formula	system	theory	remark	result
amorphous HfO2 surface with an OH density of 6.7 nm⁻²	reaction O-H* + Y(MeCp)3 → O-Y(MeCp)2* + MeCpH (Y(MeCp)3 = tris(methylcyclopentadienyl)yttrium) at a full inhibitor layer of butanethiol (bound by BuSH + OH* → C4H9S* + H2O; 3.3 per nm²), less one molecule per cell,, in-plane cell area 1.19 nm²	rev-vdW-DF2//r2SCAN+rVV10	not checked against measurements; one patch of a glass that a learned potential made; the separated products may be too high	reaction energy (from the separated reactants to the separated products) -0.13 eV
clean Cu(111) surface	reaction Ru(tmm)(CO)3 → Ru(tmm)(CO)2* + CO* (Ru(tmm)(CO)3 = tricarbonyl(trimethylenemethane)ruthenium) at a full inhibitor layer of isopropanol (bound by iPrOH → C3H7O* + ½ H2; 3.4 per nm²), in-plane cell area 1.48 nm²	r2SCAN+rVV10	not checked against measurements; the inhibitors move aside, over an unknown barrier	reaction energy (from the separated reactants to the adsorbed products) 0.28 eV
amorphous SiO2 surface with an OH density of 4.1 nm⁻²	reaction [C4H12NSi]* + CoCp(CO)2 → [C4H12NSi]Co(C5H5)(CO)* + CO (CoCp(CO)2 = dicarbonyl(cyclopentadienyl)cobalt) at a full inhibitor layer of bis(dimethylamino)dimethylsilane (bound by SiMe2(NMe2)2 + H* → SiC4H12N* + C2H7N; 2.1 per nm²), less one molecule per cell,, in-plane cell area 1.45 nm²	HSE06-D3(BJ)//r2SCAN+rVV10	not checked against measurements; one patch of a glass that a learned potential made; the reference layer relaxed to a lower form; the slab has a lower form	reaction energy (from the separated reactants to the adsorbed products) 1.02 eV; reaction energy (from the separated reactants to the separated products) 1.15 eV
Cu2O(100) with 5.6 bridging OH per nm² (a model of copper's native oxide), carrying the product of O-H* + CoCp2 → O-Co(C5H5)* + CpH	reaction Co(C5H5)* + H2 → CoH* + CpH, 1.43 nm² cell	r2SCAN+rVV10	not checked against measurements; its electronic state is in doubt; the precursor's own reaction is doubtful	reaction energy (from the separated reactants to the separated products) 1.64 eV; desorption energy of the gaseous product 1.48 eV